Relaxed structures from a DFT study of Cu on Al's site at the P core of the 30° Shockley partial in AlP (F-43m)

They can include metastable forms and reference structures, such as a clean host or a free molecule. Learned potentials proposed many of the starting structures, and made any amorphous part.

The defect in the dipole's cell (Al287CuP288, charge +1, net moment 1 μB), relaxed in r2SCAN:
576
Lattice="20.7067 -18.9869 0.9243 19.6401 18.9869 -0.847 0 0 15.4947" pbc="T T T"
P 12.065 9.076 -0.36
Al 27.74 9.88 -0.308
P 16.601 5.922 -0.197
P 23.32 5.914 -0.164
Al 18.839 6.702 -0.164
Al 25.543 6.712 -0.217
P 18.814 9.071 -0.183
P 25.519 9.074 -0.227
Al 14.317 9.859 -0.249
Al 21.051 9.856 -0.178
P 14.343 12.241 -0.233
Al 16.596 13.023 -0.159
Al 23.284 13.011 -0.176
P 21.158 2.752 -0.081
Al 23.379 3.548 -0.102
Al 16.664 3.554 -0.129
P 21.051 12.223 -0.148
P 16.658 15.4 -0.08
P 23.299 15.371 -0.105
Al 18.915 16.203 -0.053
Al 14.686 0.404 0.036
Al 21.277 0.385 0.04
P 12.526 -0.435 0.114
Al 25.943 -2.775 0.233
Al 12.54 -2.805 0.263
P 28.293 -6.716 0.378
Al 10.353 -6.054 0.444
P 30.556 -3.482 0.376
Al 30.536 -5.893 0.466
P 10.381 -3.732 0.451
P 8.1 -6.758 0.566
Al 5.877 -2.81 0.659
Al 32.831 -2.759 0.772
P 5.992 -0.477 0.864
P 39.795 -0.407 1.011
Al 3.847 0.387 0.953
P 33.032 -0.381 1.121
Al 37.585 0.4 1.06
P 4.116 2.753 1.175
Al 6.419 3.462 1.306
P 6.433 5.869 1.35
Al 33.345 3.645 1.402
P 33.358 5.995 1.446
P 9.177 -0.514 1.544
Al 8.68 6.664 1.512
P 11.03 2.727 1.617
P 31.107 2.937 1.597
Al 28.879 6.772 1.6
P 28.871 9.123 1.613
Al 10.939 9.881 1.557
Al 13.262 3.545 1.724
P 13.218 5.92 1.651
P 26.672 5.934 1.713
Al 15.462 6.704 1.727
P 15.449 9.08 1.699
Al 24.402 9.863 1.718
P 24.399 12.226 1.745
P 17.797 2.76 1.83
P 24.506 2.756 1.84
Al 20.028 3.546 1.845
Al 26.711 3.571 1.776
P 19.967 5.914 1.781
Al 22.197 6.704 1.772
P 22.172 9.07 1.757
Al 17.693 9.862 1.751
P 17.708 12.236 1.78
Al 19.951 13.026 1.798
P 29.049 -0.411 1.949
Al 11.303 0.385 1.949
P 19.999 15.398 1.876
Al 22.242 16.204 1.86
P 15.719 -0.396 2.027
P 22.424 -0.411 1.981
Al 17.939 0.395 1.987
Al 24.638 0.39 1.961
Al 31.108 0.65 1.974
P 18.096 -16.215 2.112
Al 20.342 -15.42 2.084
P 20.327 -3.561 2.106
Al 15.843 -2.764 2.129
Al 22.559 -2.779 2.115
P 20.397 -13.046 2.163
Al 22.645 -12.265 2.18
Al 15.953 -12.223 2.217
P 15.945 -9.86 2.243
P 22.659 -9.888 2.205
Al 18.18 -9.08 2.202
P 18.152 -6.712 2.185
P 24.895 -6.73 2.223
Al 20.387 -5.931 2.173
P 13.627 -3.563 2.22
P 27.1 -3.561 2.205
Al 24.906 -9.11 2.252
Al 13.671 -5.931 2.261
Al 27.138 -5.942 2.292
Al 9.184 -2.811 2.272
Al 29.342 -2.766 2.257
P 29.408 -9.924 2.388
Al 11.467 -9.092 2.37
P 11.451 -6.736 2.4
P 31.666 -6.707 2.43
Al 6.983 -5.963 2.514
Al 33.927 -5.952 2.62
P 6.987 -3.611 2.561
Cu 7.263 0.392 2.599
P 33.981 -3.569 2.696
Al 36.257 -2.791 2.789
P 2.741 -0.412 2.873
Al 0.541 0.401 2.91
P 36.463 -0.418 2.98
Al 34.275 0.399 3.045
P 7.596 2.63 3.22
P 34.408 2.775 3.3
Al 32.245 6.766 3.404
Al 9.803 3.46 3.493
Al 29.997 3.705 3.549
P 9.831 5.862 3.472
P 29.998 6.039 3.531
P 12.07 9.082 3.516
Al 12.066 6.69 3.568
P 25.527 9.085 3.645
Al 14.318 9.865 3.626
Al 27.75 9.894 3.564
P 14.339 12.247 3.645
P 14.405 2.756 3.7
P 27.837 2.774 3.708
Al 16.65 3.542 3.749
P 16.595 5.914 3.678
P 23.327 5.918 3.708
Al 18.836 6.701 3.71
Al 25.549 6.722 3.655
P 18.818 9.073 3.69
Al 21.055 9.866 3.696
P 21.068 12.238 3.724
Al 16.592 13.025 3.718
Al 23.304 13.04 3.693
P 21.164 2.754 3.791
Al 23.382 3.551 3.77
P 16.644 15.401 3.803
P 23.36 15.411 3.765
Al 18.898 16.202 3.823
P 19.089 -0.404 3.917
P 25.738 -0.415 3.928
Al 14.517 0.394 3.923
Al 21.304 0.388 3.909
Al 27.928 0.402 3.878
P 21.439 -16.214 4.015
Al 23.703 -15.434 4.033
Al 19.2 -2.772 4.035
P 12.256 -0.4 4.02
Al 17.001 -15.408 4.064
P 23.759 -13.055 4.117
P 17.047 -13.037 4.139
Al 19.287 -12.249 4.107
P 19.293 -9.876 4.136
Al 21.535 -9.095 4.137
P 21.513 -6.722 4.118
Al 17.032 -5.928 4.124
Al 23.755 -5.945 4.146
P 16.977 -3.561 4.061
P 23.699 -3.571 4.073
Al 12.472 -2.762 4.136
Al 25.934 -2.781 4.112
Al 26.016 -12.281 4.185
P 26.037 -9.894 4.2
Al 14.83 -9.08 4.191
P 14.805 -6.718 4.181
P 30.567 -3.483 4.247
P 12.603 -9.873 4.275
Al 28.285 -9.107 4.301
P 28.295 -6.711 4.251
Al 10.296 -5.889 4.313
Al 30.54 -5.894 4.338
P 10.235 -3.486 4.306
P 8.094 -6.733 4.437
Al 5.949 -2.716 4.52
Al 32.854 -2.78 4.63
P 6.203 -0.351 4.564
Al 3.971 0.387 4.777
P 39.744 -0.408 4.898
P 33.144 -0.417 4.975
Al 37.543 0.403 4.954
Al 31.085 0.651 4.959
P 4.132 2.765 5.034
Al 6.421 3.524 5.073
P 6.433 5.911 5.202
Al 33.357 3.643 5.259
P 33.362 5.993 5.322
P 31.13 2.92 5.449
Al 8.687 6.677 5.37
Al 10.942 9.888 5.43
P 10.992 2.692 5.513
P 13.207 5.901 5.53
Al 28.877 6.777 5.486
P 28.87 9.127 5.488
Al 13.243 3.52 5.611
Al 26.707 3.573 5.636
P 26.67 5.937 5.586
Al 15.454 6.694 5.601
Al 22.198 6.704 5.643
P 15.446 9.072 5.572
P 22.171 9.071 5.629
Al 17.692 9.858 5.624
Al 24.401 9.862 5.59
P 24.392 12.226 5.62
P 17.802 2.759 5.7
P 24.503 2.756 5.714
Al 20.032 3.546 5.716
P 19.968 5.915 5.653
P 17.711 12.233 5.65
Al 19.954 13.028 5.666
P 20.005 15.4 5.741
Al 22.246 16.214 5.711
P 15.731 -0.403 5.831
P 29.153 -0.374 5.807
Al 17.947 0.393 5.825
P 22.414 -0.412 5.868
Al 24.624 0.39 5.852
P 18.084 -16.212 5.989
Al 20.331 -15.415 5.957
P 20.393 -13.042 6.037
Al 22.64 -12.256 6.049
Al 20.387 -5.932 6.05
P 13.627 -3.573 6.046
P 20.325 -3.562 5.986
Al 15.843 -2.769 5.982
Al 22.557 -2.78 5.993
Al 11.219 0.378 6.046
Al 15.955 -12.222 6.09
P 15.946 -9.86 6.122
P 22.659 -9.88 6.077
Al 18.181 -9.08 6.078
Al 24.907 -9.103 6.125
P 18.152 -6.712 6.064
P 24.9 -6.722 6.096
Al 13.675 -5.939 6.115
P 27.115 -3.549 6.076
Al 29.359 -2.739 6.121
Al 11.467 -9.095 6.209
P 11.451 -6.739 6.196
Al 27.144 -5.933 6.165
P 29.411 -9.914 6.259
P 31.666 -6.701 6.306
Al 6.973 -5.964 6.388
Al 9.188 -2.875 6.379
Al 33.925 -5.944 6.5
P 6.963 -3.604 6.451
P 33.97 -3.558 6.586
Al 36.245 -2.781 6.671
P 2.755 -0.397 6.677
Al 0.55 0.405 6.747
Al 7.081 0.412 6.653
P 36.406 -0.403 6.88
Al 34.209 0.442 6.963
P 9.186 -0.571 7.061
P 7.504 2.743 7.061
P 34.397 2.8 7.182
P 9.812 5.865 7.345
Al 32.24 6.775 7.275
Al 9.795 3.469 7.371
Al 29.995 3.646 7.407
P 30.008 5.997 7.398
Al 12.058 6.686 7.44
P 12.066 9.078 7.388
Al 27.739 9.884 7.435
Al 25.543 6.713 7.529
P 25.519 9.076 7.518
Al 14.318 9.86 7.497
P 14.344 12.242 7.515
P 14.433 2.758 7.571
P 27.824 2.787 7.576
Al 23.379 3.549 7.645
Al 16.666 3.554 7.619
P 16.601 5.922 7.551
P 23.32 5.915 7.583
Al 18.84 6.704 7.583
P 18.816 9.074 7.564
Al 21.053 9.861 7.569
P 21.056 12.231 7.599
Al 16.597 13.024 7.588
Al 23.288 13.024 7.568
P 23.307 15.391 7.639
Al 27.985 0.435 7.713
P 21.159 2.752 7.666
P 16.657 15.401 7.668
Al 18.913 16.205 7.693
P 19.053 -0.402 7.794
P 25.785 -0.405 7.789
Al 14.686 0.402 7.78
Al 21.277 0.384 7.786
P 21.442 -16.21 7.88
Al 16.998 -15.405 7.943
Al 23.701 -15.42 7.886
P 16.958 -3.555 7.934
P 23.708 -3.565 7.946
Al 19.187 -2.77 7.908
P 12.523 -0.442 7.855
P 17.047 -13.035 8.015
P 23.757 -13.046 7.984
Al 19.287 -12.247 7.983
P 19.296 -9.876 8.011
Al 21.537 -9.094 8.012
P 21.518 -6.72 7.992
Al 17.022 -5.924 7.998
Al 23.759 -5.94 8.019
Al 12.548 -2.814 8.005
Al 25.944 -2.775 7.98
Al 26.014 -12.277 8.052
P 12.584 -9.851 8.147
P 26.036 -9.892 8.074
Al 14.821 -9.075 8.065
P 14.79 -6.71 8.056
P 28.293 -6.711 8.126
P 30.557 -3.48 8.124
Al 28.285 -9.106 8.174
Al 10.356 -6.067 8.181
Al 30.537 -5.89 8.214
P 10.388 -3.745 8.177
P 8.097 -6.751 8.303
Al 5.883 -2.784 8.41
Al 32.832 -2.758 8.52
P 5.931 -0.405 8.546
Al 3.774 0.423 8.668
P 39.789 -0.405 8.762
Al 37.58 0.401 8.811
P 33.034 -0.38 8.87
P 4.088 2.78 8.912
Al 6.37 3.541 8.982
Al 33.345 3.646 9.15
P 6.42 5.918 9.084
P 33.358 5.996 9.194
P 9.243 -0.588 9.339
P 31.108 2.938 9.345
Al 8.682 6.674 9.252
Al 28.879 6.771 9.345
Al 10.94 9.884 9.304
P 11.029 2.714 9.358
P 13.215 5.916 9.399
P 15.448 9.078 9.447
P 28.871 9.122 9.355
Al 13.267 3.542 9.472
Al 26.711 3.57 9.523
P 19.967 5.914 9.528
P 26.672 5.934 9.46
Al 15.461 6.702 9.474
Al 22.198 6.704 9.519
P 22.171 9.071 9.503
Al 17.693 9.862 9.498
Al 24.401 9.862 9.464
P 17.709 12.236 9.527
P 24.397 12.227 9.489
Al 19.951 13.027 9.545
P 17.799 2.759 9.578
P 24.506 2.755 9.587
Al 20.03 3.546 9.592
P 20.001 15.4 9.623
Al 22.242 16.205 9.603
P 22.424 -0.412 9.728
P 29.05 -0.41 9.697
Al 11.351 0.382 9.713
Al 17.942 0.394 9.732
Al 24.638 0.389 9.707
Al 31.109 0.651 9.723
Al 20.337 -15.416 9.83
P 15.722 -0.398 9.77
P 18.093 -16.213 9.86
P 20.395 -13.043 9.912
Al 22.642 -12.26 9.926
Al 18.18 -9.081 9.95
P 18.152 -6.712 9.933
Al 20.387 -5.932 9.921
P 20.326 -3.562 9.853
Al 15.848 -2.766 9.875
Al 22.559 -2.78 9.863
Al 15.953 -12.223 9.965
P 15.945 -9.86 9.99
P 22.658 -9.884 9.954
Al 24.904 -9.105 10
P 24.894 -6.726 9.972
Al 13.674 -5.937 10.006
Al 27.138 -5.941 10.04
P 13.631 -3.569 9.964
P 27.1 -3.56 9.953
Al 9.22 -2.891 10.031
Al 29.342 -2.765 10.005
P 29.408 -9.917 10.135
Al 11.469 -9.098 10.114
P 11.454 -6.742 10.141
P 31.667 -6.705 10.178
Al 6.982 -5.973 10.255
P 6.994 -3.612 10.299
Al 33.928 -5.952 10.368
P 33.982 -3.569 10.444
Al 7.234 0.393 10.365
Al 36.258 -2.79 10.537
P 2.742 -0.408 10.617
P 36.465 -0.417 10.733
Al 0.536 0.402 10.662
Al 34.276 0.4 10.796
P 7.544 2.711 10.908
P 34.409 2.776 11.048
Al 9.825 3.453 11.235
P 9.819 5.852 11.216
Al 32.245 6.766 11.151
Al 29.996 3.706 11.296
P 29.997 6.04 11.277
Al 12.062 6.683 11.315
P 12.065 9.075 11.262
Al 27.751 9.886 11.307
P 14.407 2.753 11.447
P 16.594 5.914 11.426
Al 25.548 6.72 11.401
P 18.816 9.072 11.438
P 25.526 9.083 11.391
Al 14.315 9.861 11.373
Al 21.054 9.863 11.443
P 14.338 12.244 11.392
Al 23.303 13.03 11.443
P 21.164 2.754 11.538
P 27.837 2.774 11.456
Al 16.653 3.542 11.496
Al 23.382 3.55 11.517
P 23.326 5.917 11.455
Al 18.835 6.7 11.458
P 21.066 12.236 11.471
Al 16.591 13.023 11.466
P 16.645 15.4 11.55
P 23.356 15.403 11.511
Al 27.928 0.403 11.625
Al 18.9 16.201 11.572
P 19.09 -0.405 11.664
P 25.738 -0.415 11.675
Al 14.536 0.392 11.674
Al 21.304 0.387 11.656
P 21.433 -16.212 11.763
Al 17.002 -15.408 11.814
Al 23.689 -15.422 11.782
P 16.977 -3.561 11.809
P 23.699 -3.571 11.822
Al 19.201 -2.773 11.782
P 12.281 -0.41 11.774
P 17.047 -13.036 11.888
P 23.754 -13.048 11.867
Al 26.008 -12.272 11.939
Al 19.287 -12.248 11.857
P 19.293 -9.876 11.885
Al 14.83 -9.081 11.939
Al 21.535 -9.095 11.888
P 14.805 -6.719 11.93
P 21.513 -6.722 11.867
Al 17.032 -5.928 11.872
Al 23.755 -5.945 11.896
Al 12.488 -2.773 11.886
Al 25.934 -2.781 11.86
P 12.601 -9.872 12.024
P 26.035 -9.89 11.95
Al 28.285 -9.106 12.05
P 28.295 -6.711 11.999
P 30.567 -3.482 11.995
Al 10.306 -5.913 12.063
Al 30.54 -5.894 12.086
P 10.256 -3.515 12.065
P 8.097 -6.742 12.178
Al 5.959 -2.79 12.286
Al 32.854 -2.78 12.378
P 6.221 -0.42 12.384
Al 3.965 0.384 12.52
P 33.143 -0.417 12.723
P 39.755 -0.41 12.655
Al 37.55 0.402 12.707
Al 31.084 0.652 12.708
P 4.123 2.755 12.778
Al 6.394 3.518 12.857
P 6.432 5.901 12.949
Al 33.357 3.644 13.008
P 33.361 5.994 13.07
Al 8.686 6.671 13.124
P 31.129 2.921 13.197
Al 28.876 6.776 13.233
P 28.869 9.126 13.236
Al 10.94 9.884 13.178
P 10.987 2.687 13.258
P 13.204 5.899 13.277
P 26.67 5.937 13.334
Al 15.453 6.693 13.348
P 15.445 9.07 13.319
Al 24.4 9.855 13.338
P 17.802 2.759 13.448
Al 13.242 3.519 13.356
Al 26.706 3.573 13.383
P 19.968 5.913 13.4
Al 22.198 6.701 13.391
P 22.17 9.067 13.376
Al 17.691 9.857 13.371
P 17.71 12.232 13.398
P 24.392 12.217 13.368
Al 19.953 13.025 13.416
P 24.502 2.756 13.461
Al 20.032 3.545 13.463
P 20.008 15.399 13.488
Al 22.251 16.206 13.466
P 15.738 -0.403 13.584
P 22.413 -0.412 13.616
P 29.152 -0.374 13.554
Al 17.952 0.393 13.575
Al 24.624 0.39 13.599
P 18.087 -16.213 13.739
Al 20.334 -15.417 13.712
P 20.325 -3.562 13.735
Al 15.846 -2.77 13.733
Al 22.556 -2.78 13.741
P 20.394 -13.044 13.788
Al 22.641 -12.259 13.807
Al 15.954 -12.222 13.839
P 22.659 -9.883 13.829
Al 18.18 -9.08 13.827
P 18.15 -6.712 13.813
P 24.9 -6.726 13.847
Al 20.386 -5.932 13.798
P 13.63 -3.574 13.802
P 27.115 -3.55 13.824
Al 11.233 0.37 13.79
P 15.944 -9.859 13.87
Al 24.908 -9.108 13.881
Al 13.675 -5.939 13.866
Al 27.144 -5.934 13.914
Al 29.358 -2.74 13.869
P 29.409 -9.92 14.006
Al 11.467 -9.096 13.961
P 11.452 -6.74 13.956
P 31.665 -6.704 14.053
Al 6.98 -5.994 14.14
Al 9.197 -2.892 14.129
Al 33.924 -5.946 14.247
P 6.979 -3.645 14.208
P 33.97 -3.559 14.333
Al 36.245 -2.782 14.418
P 2.794 -0.407 14.438
Al 0.577 0.398 14.502
Al 7.112 0.379 14.487
P 36.407 -0.404 14.627
Al 34.209 0.442 14.711
P 9.222 -0.591 14.774
P 7.507 2.722 14.812
P 34.397 2.8 14.93
Al 32.239 6.776 15.024
Al 9.796 3.462 15.129
P 9.81 5.859 15.093
P 30.007 5.999 15.146
Al 29.994 3.647 15.154
Al 12.056 6.684 15.19
P 14.431 2.76 15.317
P 27.823 2.787 15.324
P 19.053 -0.401 15.545
P 25.785 -0.405 15.536
Al 27.984 0.435 15.461
P 21.452 -16.217 15.631
Al 16.999 -15.406 15.692
Al 23.716 -15.438 15.658
P 23.763 -13.061 15.736
Al 19.287 -12.248 15.732
P 21.518 -6.721 15.74
Al 17.021 -5.923 15.747
P 16.959 -3.554 15.685
P 23.708 -3.566 15.693
Al 19.186 -2.769 15.657
P 17.047 -13.036 15.763
Al 26.024 -12.302 15.82
P 19.296 -9.876 15.759
P 26.04 -9.911 15.825
Al 14.819 -9.074 15.814
Al 21.537 -9.094 15.762
P 14.789 -6.709 15.807
Al 23.759 -5.941 15.768
P 12.583 -9.851 15.898
Al 28.285 -9.113 15.924
